{"compound": "Ti3Ta2NbRu6", "space_group": "P4mm", "system": "neutral Ta vacancy (next to 8 Ru, 4 Ta and 2 Ti), 24-atom cell, from the pure elements", "method": "vdW-DF-cx", "remark": "doubtful: it includes the strain energy of another functional's geometry", "ΔE_f [eV]": 1.70}
{"compound": "Ba-Sr-Pt compound BaSrPt", "space_group": "F-43m", "system": "(110) surface, thickness t = 10.5 Å", "method": "r²SCAN", "mean nearest-neighbor separation [Å]": 3.101, "slab thickness between the outermost nuclei [Å]": 8.330, "smallest interatomic separation [Å]": 3.002}
{"compound": "Sc4AgAl3", "space_group": "Pmmm", "system": "neutral Al-on-Sc antisite (next to 4 Ag and 4 Al), 32-atom cell", "method": "r²SCAN+SOC", "DOS within ~0.4 eV of E_F [states/eV per atom]": 0.609}
{"compound": "Pt-Co-Cu compound Pt2Co5Cu", "space_group": "Cmmm", "method": "MACE-MPA-0 (machine-learned potential)", "aggregate shear-wave velocity V_S [km/s]": 2.814, "elastic-constant Debye temperature T_D [K]": 403.9}
{"compound": "Ta3CrC4", "space_group": "P4/mmm", "system": "Mo substituting for Cr, 1 in 4", "method": "r²SCAN", "remark": "doubtful: it includes the strain energy of another functional's geometry", "substitution energy E_sub [eV]": -0.02}
{"compound": "scandium vanadium oxide ScVO3", "space_group": "R-3", "system": "(10-11) surface, thickness t = 8.5 Å", "method": "HSE", "net spin moment [Bohr magnetons per atom]": 0.40}
{"compound": "BaSrZrTaO6", "space_group": "F-43m", "method": "r²SCAN", "bulk modulus [GPa]": 179}
{"compound": "Mg-Pt-Pd-Ga compound Mg3Pt2PdGa3", "space_group": "P-62m", "system": "(10-10) surface, thickness t = 18.1 Å", "method": "r²SCAN+D3(BJ)-ATM", "vacuum work function [eV]": 3.91}
{"compound": "Hf-Zn-Al-Ga compound HfZn3Al2Ga", "space_group": "C2/m", "method": "r²SCAN", "average nearest-neighbor distance around Ga (CN = 10) [Å]": 2.797, "average nearest-neighbor distance around Al (CN = 10) [Å]": 2.796}
{"compound": "Ti3Fe2Ga", "space_group": "P4/mmm", "system": "(110) surface, 6.2 Å film", "method": "r²SCAN", "DOS within ~0.2 eV of E_F [states/eV per atom]": 0.851}
{"compound": "Mg4MnSTe4", "space_group": "I-4", "system": "(100) surface, thickness t = 9.8 Å", "method": "GGA-PBEsol", "mean nearest-neighbor separation [Å]": 2.608, "slab thickness between the outermost nuclei [Å]": 8.975, "smallest interatomic separation [Å]": 2.472}
{"compound": "rubidium cobalt oxide RbCo3O6", "space_group": "C2/m", "method": "PET-OMat-S (machine-learned potential)", "arithmetic mean of the Voigt and Reuss shear moduli [GPa]": 25.45, "polycrystalline Young's modulus (Hill) [GPa]": 65.85, "Hill-averaged Poisson ratio": 0.294, "aggregate compressional wave velocity V_P [km/s]": 4.595, "aggregate shear-wave velocity V_S [km/s]": 2.482, "elastic-constant Debye temperature T_D [K]": 339.0}